Calculated properties

A Ga atom (bonded to 5 O at 1.89 to 2.04 Å) in amorphous InGaZnO4 (defect-free, quenched sample 6) was studied in r²SCAN (remark: such values missed their lab check; a learned potential made the glass), where its NQCC C_Q for Ga-71 equals 11.1 MHz and its EFG asymmetry parameter η equals 0.81. Within HSE06 on r2SCAN geometries, a Ga atom (bonded to 5 O; 3.99 Å from the defect) at interstitial H (charge +1; as a hydroxyl; nearest metals Ga at 2.4 Å, Ga at 2.5 Å, In at 2.5 Å, Ga at 2.8 Å and Ga at 2.9 Å) in a-InGaO (In:Ga = 1:5) (remark: such values missed their lab check; a learned potential made the glass) is found to have a NQCC C_Q for Ga-71 of -16.4 MHz. Within LAK on r2SCAN geometries, a Ga atom (neighbours O at 1.87, 1.88, 2.09 and 2.10 Å; H at 1.62 Å; nearest metal Ga at 3.03 Å; 1.62 Å from the defect) at an O vacancy holding two H (charge 0; as two H on metals; the missing O was bonded to 3 Ga; nearest metals Ga at 1.8 Å, Ga at 1.8 Å, Ga at 2.5 Å, Ga at 3.1 Å and Ga at 3.5 Å) in a-Ga2O3 (remark: such values missed their lab check; a learned potential made the glass; the sign means little, as η is near 1) is found to have a NQCC C_Q for Ga-71 of 16.2 MHz and an EFG asymmetry parameter η of 0.93. Within r2SCAN with semicore states, a Ga atom (bonded to 4 O at 1.82 to 1.92 Å) in amorphous mixed oxide of indium, gallium and zinc in the atomic proportions 4:2:3 (defect-free, quenched sample 4) (remark: such values missed their lab check; a learned potential made the glass) is found to have a NQCC C_Q for Ga-71 of -22.9 MHz. Within LAK on r2SCAN geometries, a Ga atom (bonded to 4 O; 2.59 Å from the defect) at interstitial H (charge -1; as H on metal; nearest metals In at 2.0 Å, Ga at 2.1 Å, In at 2.2 Å, Ga at 2.6 Å and Ga at 3.0 Å) in amorphous mixed oxide of indium, gallium and zinc in the atomic proportions 2:2:1 (remark: such values missed their lab check; a learned potential made the glass; usually not the lowest form at this charge) is found to have a NQCC C_Q for Ga-71 of -18.6 MHz. Within HSE06 on r2SCAN geometries, a Ga atom (neighbours O at 1.80, 1.82, 1.86 and 2.00 Å; nearest metal Ga at 3.02 Å; 2.46 Å from the defect) at interstitial H (charge +1; as a hydroxyl; nearest metals Ga at 2.5 Å, Ga at 2.6 Å, In at 2.9 Å, In at 3.3 Å and Zn at 3.5 Å) in amorphous mixed oxide of indium, gallium and zinc in the atomic proportions 1:3:2 (remark: such values missed their lab check; a learned potential made the glass) is found to have a NQCC C_Q for Ga-71 of 36.7 MHz and an EFG asymmetry parameter η of 0.69.